DFT results

Crystal & System & Method & Remark & Hafnium 4f7/2 core-electron binding energy shift (ΔCEBE) from the same level in the substrate [eV] \\
\hline
HfO$_{2}$ (amorphous, 6.7 surface OH per nm²) & surface Hf atom (bonded to 6 O, and to Cl of the adsorbate; 3.1 Å below the adsorbate-free surface's top heavy atom) beside the adsorbed product of the step O-H* + ZrCl4 → O-ZrCl3* + HCl, surface coverage 0.84 nm⁻² & HSE06 ΔSCF on r2SCAN+rVV10 geometries & its lab check passed, but had no case like this; one small patch, and a learned potential made the glass; the product may have lower forms; less sure for a transition metal in a compound & 0.57 \\